Simulation summary

We ran MACE-MPA-0 (machine-learned potential) on Li2TaNbO6 (space group R3, #146) and found that its formation energy referenced to the R3c phases of LiNbO3 and LiTaO3 is -5.426 meV atom⁻¹.